Calculated properties

With DFT-PBEsol, we obtain for Hf₃N₈Si₃ (R3) ((0001) plane strained biaxially by +1.5%) a harmonic mean of the directional hole effective masses of 1.807 m₀, an E_strained − E_unstrained of 4.710 meV per atom and a mean in-plane stress σ∥ (positive = tensile) of 4.347 GPa.
Calculations on NbC (P-6m2) with RPA@r2SCAN yield a formation energy per atom of -0.21 eV per atom. Experimentally, NbC (Fm-3m) has a formation enthalpy of -0.7198 eV/atom (298 K).